Q: What does r2SCAN on HSE06 geometries give for Pt on Si's site next to interstitial C in diamond cubic Si (Fd-3m) (charge +1, spin 1/2, about Cs symmetry, nucleus: Pt with 5 Si at 2.40 to 2.68 Å, part of the defect, 3.6 Å from the atom with the most spin)?
A: The site spin magnetisation (Voronoi-cell integration) is 0.005 electrons.